DFT results

According to r2SCAN+rVV10//rev-vdW-DF2, solid Os(C7H10)(C6H6) (C7H10 has SMILES CC1=CCCC=C1) (molecular crystal, space group P212121, 4 formula units per primitive cell, hypothetical packing copied from the Ru analogue) (remark: the same calculation in rev-vdW-DF2 missed its lab check on differences between like compounds) has a sublimation enthalpy at 298 K of 102.4 kJ/mol.
According to rev-vdW-DF2, solid Ti(C12H23P)2Cl4 (C12H23P has SMILES C1CCC(PC2CCCCC2)CC1) (molecular crystal, space group P21/c, 2 formula units per primitive cell) (remark: this method missed its lab check on differences between like compounds; this functional's sublimation energies depend on the pseudopotentials) has a sublimation enthalpy at 298 K of 210.1 kJ/mol.
At the r2SCAN-D4//rev-vdW-DF2 level, the reaction 2 VF₅(s) = V₂F₁₀(g) (chain structure, space group Pnma, 8 formula units per primitive cell) (remark: the same calculation in rev-vdW-DF2 missed its lab check on differences between like compounds) shows a sublimation enthalpy at 298 K of 64.5 kJ/mol.
At the r2SCAN+rVV10//rev-vdW-DF2 level, the sublimation Ag2(C10H19N2)2(s) → Ag2(C10H19N2)2(g) (C10H19N2 has SMILES CC(C)(C)N=C1CCC(C)(C)[N-]1) (crystal of discrete molecules packed in P21/c, 2 f.u. in the primitive cell) (remark: the same calculation in rev-vdW-DF2 missed its lab check on differences between like compounds) shows a sublimation enthalpy at 298 K of 166.7 kJ/mol.
At the rev-vdW-DF2 level, solid C16H41N3Si3 (SMILES CC(C)N=C(N(C(C)C)[Si](C)(C)C)N([Si](C)(C)C)[Si](C)(C)C) (molecular crystal, space group P-1, 2 formula units per primitive cell) (remark: this method missed its lab check on differences between like compounds; this functional's sublimation energies depend on the pseudopotentials) shows a sublimation enthalpy at 298 K of 113.7 kJ/mol.